Simulation summary

According to r²SCAN+U, PbTi2SnO6 (space group Amm2) has an E_form of -2.52 eV atom⁻¹.

According to r²SCAN+rVV10, Ta2Te3 (space group C2/m) has an E_form of -0.41 eV atom⁻¹.

According to DFT (r2SCAN), Mn3Co2 (space group R-3m) has an E_form of -0.13 eV atom⁻¹.

According to rev-vdW-DF2, KAg (space group R-3m) has an E_form of 0.03 eV atom⁻¹.

According to r²SCAN+U, double perovskite NaNdMnWO6 has an E_form of -2.67 eV atom⁻¹.

According to DFT (r2SCAN), Zr6PdZn (space group Pm-3) has an E_form of -0.20 eV atom⁻¹.

At the r²SCAN+rVV10 level, TiTa6Re5 (space group P4/mmm) shows an E_form of -0.47 eV atom⁻¹.

According to hybrid DFT (HSE06), Gd7LuNi8O16 (space group P-1) has an E_form of -2.48 eV atom⁻¹.

At the HSEsol level, Cd5BeSe6 (space group C2) (no spin) shows an E_form of -0.75 eV atom⁻¹.

At the hybrid DFT (HSE06) level, Zr2N2Se (space group P63/mmc) shows an E_form of -1.80 eV atom⁻¹.

At the DFT (r2SCAN) level, V5Pt (space group C2/m) shows an E_form of -0.32 eV atom⁻¹.

At the DFT (r2SCAN) level, Ni32SiN16 (space group I4/mmm) (no spin) shows an E_form of 0.13 eV atom⁻¹.